According to r²SCAN, Ti6Al3C2N (space group #182) ((0001) plane strained biaxially by +0.75%) has a computed band gap of 0.00 eV.

According to optB88-vdW, TaWN2 (space group #187) (remark: without LO-TO splitting) has a highest zone-center phonon frequency of 543 cm-1.

At the SOGGA level, Cd3STe2 (space group #44) ((001) plane strained biaxially by -1%) shows a volume of 30.2 Å³/atom.

At the PBEsol level, LaCdSbS (space group #166) shows a formation energy of -1.17 eV/atom.